DFT results

orthorhombic Nb$_{5}$In in Cmmm was studied in DFT-r2SCAN, where its mean atomic volume equals 18.5 Å^3/atom.
Within DFT-r2SCAN, rhombohedral Ba$_{6}$Ni$_{5}$O$_{15}$ in R32 is found to have a mass density of 6.22 g/cm^3, a ΔE vs. competing phases of 11 meV/atom and a cohesive energy of 5.03 eV atom⁻¹.